compound & symmetry & system & theory & result \\
\hline
(11$\bar{2}$0)-oriented LuAgTe$_2$ surface & P$\bar{3}$m1 & 10.6 Å thin film & HSE12s & conduction band minimum below the vacuum level 3.94 eV \\
Ta2Nb2AsP7 & P1 & - & DFT (r2SCAN) & isotropic shear modulus μ (Hill approximation) 114.2 GPa; modulus of elasticity (Hill average) 277.4 GPa; excess enthalpy over a mechanical mixture of Cm TaNbAs$_4$ and Cm TaNbP$_4$ 8.272 meV atom⁻¹; Poisson's ratio (Voigt–Reuss–Hill average) 0.215; longitudinal sound velocity v$_l$ (polycrystalline) 6.638 km s⁻¹; speed of sound (shear waves, polycrystal) 4.001 km s⁻¹ \\
ZrTiN2 & I41/amd & neutral Ti-on-Zr antisite, 32-atom cell & DFT (LDA) & DOS within ~0.4 eV of E$_F$ 0.433 states/eV per atom \\
Sc$_5$CuS$_8$ & F$\bar{4}$3m & neutral Sc vacancy defect (Vac$_{\mathrm{Sc}}$) (6-fold site), 28-atom host supercell, chemical potentials taken from the elemental phases & DFT (r2SCAN) & formation enthalpy 8.46 eV \\
Ir4Ni5 & I4/mmm & (110) surface, 11.0 Å film & HSE03 & computed E$_g$ 0.00 eV \\
YPdGa & Pnma & - & DFT (r2SCAN) & unit cell dimension a 6.995 Å; cell length b 4.460 Å; lattice constant c 7.537 Å; crystal density 7.487 g cm⁻³; average nearest-neighbor distance 2.698 Å; smallest interatomic separation 2.586 Å \\
dinickel boride & I4/mcm & substitutional Cd on the Ni site (Cd$_{\mathrm{Ni}}$), 1 in every 16 substituted & DFT (PBEsol) & DOS within ~0.4 eV of E$_F$ 0.595 states/eV per atom \\
Mg$_4$HfZrFe$_2$Rh$_8$ & I4/mmm & - & SevenNet-l3i5 (machine-learned potential) & isotropic shear modulus μ (Hill approximation) 44.06 GPa; modulus of elasticity (Hill average) 119.9 GPa; Γ-point frequency of the computational cell's topmost phonon branch 340.0 cm^-1; excess enthalpy over a mechanical mixture of P4/mmm Mg$_2$ZrFeRh$_4$ and P4/mmm Mg$_2$HfFeRh$_4$ 0.448 meV atom⁻¹; Poisson's ratio (Voigt–Reuss–Hill average) 0.361; longitudinal sound velocity v$_l$ (polycrystalline) 4.813 km s⁻¹ \\